Computed values

Within r²SCAN with half a core hole, an O atom (neighbours Ga at 1.87 Å (which has 5 O), Ga at 1.90 Å (5 O), Zn at 1.93 Å (4 O)) in amorphous InGaZnO4 with a low mass density of 5.53 g cm⁻³ (no defects, quench #7, broadening = 1 eV, energy calibrated to expt. ZnO peak) (remark: not checked against measurements; a learned potential made the glass) is found to have an O K-edge XANES peak height (absolute cross section, peak 1 of 3) of 1.24 Mb, an O K-edge XAS peak cross-section (peak 2 of 3) of 1.00 Mb and a σ_peak (O K-edge XAS, peak 3 of 3) of 0.57 Mb.